DFT results

amorphous Si3N4 with 4.3 NH2 and 4.3 NH per nm², O atom (in C2H4O; bonded to C, and to Si of the surface) of reacted MeCHO (inserted into a surface Si-N bond), coverage 0.86 per nm² by r2SCAN on r2SCAN+rVV10 geometries (remark: one small patch, and a learned potential made the glass; the surface is metastable, as it has a lower form; other products may be lower) -> Bader effective charge of oxygen in the ground state -1.41 e, final-state partial charge on O from Bader analysis, including the charge of the core hole -0.81 e, Bader electrons gained by the adsorbate upon core-hole creation (overestimates the charge transfer) 0.33
wurtzite GaN with Ca on 16.7% of the cation sites and Hf on 16.7% of the cation sites, stress-free, one quasi-random Ga32Ca8Hf8N48 cell by r2SCAN+rVV10 (remark: not checked against measurements) -> c-axis longitudinal speed of sound under open-circuit conditions 6.17 km s⁻¹
fluorinated rutile TiO2(110) surface with 5.2 terminal and 5.2 bridging F atoms per nm², etch step *TiF2 + HCl(g) → *TiF2-Cl + H (on 1 O) (HCl splitting its H-Cl bond), Ti–O = 1.86/1.90/1.90/2.02 Å and Ti–F = 1.97/1.97 Å for one Ti of the site before the step, 1.15 nm² supercell by ωB97M-V//r2SCAN+rVV10 (remark: not checked against measurements; a lower path may exist; a surface atom is also pulled from its site; sensitive to the slab's thickness; the surface is metastable, as it has a lower form) -> activation energy from the adsorbed state 1.63 eV, energy of the transition state relative to the isolated reactants 1.42 eV, backward reaction barrier 0.57 eV, max_(i<j) (Ej − Ei) along the reaction path 1.63 eV
amorphous multicomponent oxide with In, Ga and Zn cations in a mole ratio of 2:1:1, In atom (bonded to 5 O; 3.77 Å from the defect) at interstitial H (charge -1; as H on metal; nearest metals In at 1.8 Å, Ga at 2.6 Å, Zn at 2.7 Å, Zn at 2.7 Å and In at 2.7 Å) by DFT-r2SCAN (remark: such values missed their lab check, which had only other elements; a learned potential made the glass; usually not the lowest form at this charge; includes a lasting rearrangement of the glass) -> ¹¹⁵In quadrupolar coupling constant C_Q 275 MHz, quadrupole asymmetry parameter η 0.78
WC [P-6m2, #187], Si(C), rich limits from the elemental reference phases or the onset of spontaneous vacancy formation, neglecting secondary compound phases by RPBE on r2SCAN geometries (remark: not checked against measurements) -> dissolution energy of Si from bulk Si (W-rich) 3.01 eV, dissolution energy of Si from bulk Si (C-rich) 3.41 eV
wet-etch step in which HF in water breaks the Si-O bond of the SiO2 cluster model Si(OSiH3)(OH)2-OH, associative pathway, 3 additional explicit waters, etchant concentration 1 mol/L by ωB97M-V/C-PCM//B3LYP-D4 (remark: this method missed its lab check; the change with temperature is unreliable) -> log10 of the Eyring rate constant per bond (s⁻¹) at 80 °C and 1 M etchant 1.2
bare (100) face of TiN, SiH3(NSi2H6) adsorbed, 1.16 nm² supercell by RPBE//r2SCAN+rVV10 (remark: not checked against measurements) -> adsorption energy for molecular (undissociated) adsorption, negative if favourable 0.19 eV
bare (110) face of RuAl, C atom (bonded to 3 H and C) of intact adsorbed EtCOOH, adsorbate coverage of 1.00 per nm² by RPBE ΔSCF on r2SCAN+rVV10 geometries (remark: not checked against measurements) -> ΔBE (C 1s, adsorbate-free surface WF added) vs. C bonded to 3 H and C in EtCOOH gas -1.64 eV